First-principles data

DFT (LDA) run on Sr₄CaS₅ (#139), neutral hydrogen interstitial, 30-atom cell, from the pure elements (remark: doubtful: it includes the strain energy of another functional's geometry) finished: formation enthalpy = 1.48 eV
DFT (LDA) run on AgNCO (#63), neutral nitrogen-on-carbon antisite defect, 32-atom cell, from the pure elements (remark: doubtful: it includes the strain energy of another functional's geometry) finished: formation enthalpy = 0.30 eV